- Mg2SnSiN4 (space group I-42m), at 15 GPa: r2SCAN lowest optical phonon frequency at Γ (imaginary shown as negative) 208.4 cm^-1, mean κ_lat (T = 300 K) 62.72 W/mK, lattice thermal conductivity perpendicular to the c axis at room temperature 67.82 W/mK, κL along the c axis at room temperature 52.52 W/mK, orientation-averaged phonon thermal conductivity at room temperature for isotopically pure material 71.08 W/mK
- hexagonal BiAgPb (space group P6_3mc, hexagonal): PBEsol lowest optical phonon frequency at Γ (imaginary shown as negative) 35.84 cm^-1
- TaWCo4 (space group Cmmm), on the lattice of TaWMo4: PET-OMat-S (machine-learned potential) lowest optical phonon frequency at Γ (imaginary shown as negative) 49.33 cm^-1
- cubic NaRb2AsF6 (space group Fm-3m, cubic): PBEsol lowest optical phonon frequency at Γ (imaginary shown as negative) 30.48 cm^-1, average high-frequency dielectric constant 2.420, direction-averaged n(0) 1.556, birefringence (ne − no) 0.000
- hexagonal GaHf2O (space group P6_3/mmc, hexagonal): HSE06 lowest optical phonon frequency at Γ (imaginary shown as negative) 59.74 cm^-1
- B-type Y2O3, [100], [010] shear strain component = +2.25%: r2SCAN lowest optical phonon frequency at Γ (imaginary shown as negative) 91.71 cm^-1, average high-frequency dielectric constant 4.036, direction-averaged n(0) 2.009 [expt.: unstrained Y2O3 (B, C2/m): refractive index 1.97 (at 589 nm); unstrained Y2O3 (Ia-3): electronic permittivity 3.7 (from n squared)]
- In2Ga3As2Sb3 (space group R3m): PBEsol lowest optical phonon frequency at Γ (imaginary shown as negative) 28.06 cm^-1
- orthorhombic InPt2Mg (space group Cmcm, orthorhombic): PBEsol lowest optical phonon frequency at Γ (imaginary shown as negative) 49.82 cm^-1, λep 0.225, electron mean free path λ (300 K) 24.07 nm
- trigonal Zn5Mg3O8 (space group P3m1, trigonal): r2SCAN lowest optical phonon frequency at Γ (imaginary shown as negative) 46.59 cm^-1, mean κ_lat (T = 300 K) 31.16 W/mK, lattice thermal conductivity perpendicular to the c axis at room temperature 37.69 W/mK, κL along the c axis at room temperature 18.09 W/mK, orientation-averaged phonon thermal conductivity at room temperature for isotopically pure material 33.85 W/mK
- orthorhombic In2O3 (space group Pbcn, orthorhombic): PBEsol lowest optical phonon frequency at Γ (imaginary shown as negative) 92.23 cm^-1
- orthorhombic MgSiN2 (space group Pna2_1, orthorhombic), (001) plane strained biaxially by -0.8%: r2SCAN lowest optical phonon frequency at Γ (imaginary shown as negative) 219.3 cm^-1, average high-frequency dielectric constant 4.061, direction-averaged n(0) 2.015
- cubic PtGe2 (space group Fm-3m, cubic): HSE12s+SOC lowest optical phonon frequency at Γ (imaginary shown as negative) 168.7 cm^-1
- monoclinic Sn3SiGe4 (space group Cm, monoclinic), uniaxial strain ε = +1.5% along [001]: PBEsol lowest optical phonon frequency at Γ (imaginary shown as negative) 34.65 cm^-1
- hexagonal Rh3Sb (space group P6_3/mmc, hexagonal): SevenNet-0 (machine-learned potential) lowest optical phonon frequency at Γ (imaginary shown as negative) -60.79 cm^-1
- tetragonal Al2Ru (space group I4/mmm, tetragonal), uniaxial strain ε = -2.25% along [110]: PBEsol lowest optical phonon frequency at Γ (imaginary shown as negative) 255.1 cm^-1
- tetragonal HgNa2SiS4 (space group I-42m, tetragonal), uniaxial strain ε = -1.5% along [110]: PBEsol lowest optical phonon frequency at Γ (imaginary shown as negative) 42.35 cm^-1